Computed values

Within DFT-r2SCAN, La3Ti2TaO11 in Pmc2_1 is found to have an electrons per atom (filled shells, Ta 5d) of 2.3, a band centre from the valence band top (filled shells, Ta 5d) of -3.48 eV, an electrons per atom (filled shells, O 2p) of 4.8 and a band centre from the valence band top (filled shells, O 2p) of -1.92 eV.